Calculated properties

[r2SCAN] O diffusion along the Σ13 (431)[-111] symmetric tilt grain boundary in bcc Mo (remark: this method missed its lab check): O interstitial migration barrier along [-111] = 0.83 eV, O interstitial migration barrier along [2-57] = 1.37 eV